Computed values

## the reaction CH3N(CH2)NH2* + O* → CH3N(CH)NH2* + OH* on Ru(0001)
harmonic transition-state theory on rev-vdW-DF2 results
remark: this method missed its lab check on barriers
log10 of the forward rate constant in s⁻¹ (200 °C, per site at unit coverages): -1.7
log10 of the forward rate constant in s⁻¹ (300 °C, per site at unit coverages): 0.9
log10 of the forward rate constant in s⁻¹ (400 °C, per site at unit coverages): 2.8
log10 of the backward rate constant in s⁻¹ (300 °C, per site at unit coverages): 5.0